PBEsol on HSE06 geometries predicts that the N-Sr pair (N_O–Sr_Zr) in monoclinic ZrO₂ [No. 14] (charge +2, spin 1/2, on the O site with 3 Zr at a mean 2.09 Å, about C1 symmetry, nucleus: Zr with 6 O at 2.07 to 2.20 Å and 1 N at 2.41 Å, 2.41 Å from the atom with the most spin) (remark: the isotropic part lacks core polarization) has an axial ⁹¹Zr hyperfine coupling b (A∥ = a + 2b) of 0.52 MHz.